First-principles data

A neutral Si vacancy (next to 3 Nb, 5 Si and 2 W) in NbWSi4 [Cmmm] (36-atom cell, from the pure elements) was studied in r2SCAN (remark: doubtful: it includes the strain energy of another functional's geometry), where its defect formation enthalpy ΔH_f equals 3.01 eV.